DFT results

Compound	Symmetry	Method	Remark	Energy relative to the composition-weighted average of V2S5 and Nb2S5 in their P21/m forms [meV/atom]
NbVS5	P21/m	r2SCAN	doubtful: it includes the strain energy of another functional's geometry	17.34